{"formula": "ferroelectric o-phase (Pca21) ZrO2 (001) layer between two grounded N-terminated MoN (0001) contacts", "case": "8 cation planes thick, NiAs-type MoN strained to fit the film, abrupt single-domain model, polarization counted from cubic fluorite", "xc": "self-consistent HSE06 on r²SCAN+rVV10 geometries", "remark": "the same calculation in HSE06 missed its lab check; the electrode is strained by up to 7.6%; an electrode reconstructed; a hybrid is unreliable in the metal", "hole barrier (interface that the polarization points toward) [eV]": 1.53}